r2SCAN+SOC run on monoclinic W₂Ni₅Pt (C2), intermediate pair finished: density of states N(E) averaged over approximately E_F ± 0.4 eV = 0.508 states/eV per atom
DFT-HSE06 run on Ca3Ag4Al7 (P-1), neutral Al vacancy (10-fold site), 28-atom cell finished: density of states N(E) averaged over approximately E_F ± 0.4 eV = 0.337 states/eV per atom
DFT-HSE06 run on orthorhombic Al₅In₃ (Amm2) finished: density of states N(E) averaged over approximately E_F ± 0.4 eV = 0.390 states/eV per atom
DFT-PBEsol run on rhombohedral ZnV₂O₄ (R3m), neutral vanadium on the zinc site (6-fold site), simulation box of 28 atoms (remark: doubtful: the cell isn't fully relaxed) finished: density of states N(E) averaged over approximately E_F ± 0.4 eV = 0.605 states/eV per atom, near-E_F spin polarization = 71.11 %, total spin moment per cell = 18.69 μB, largest local magnetic moment (spin contribution) = 1.697 μB